DFT results

DFT (PBE) gives a neutral F interstitial in zinc telluride (ZnTe) (relative to the pure elements, supercell of 32 atoms) a formation energy of -1.6 eV.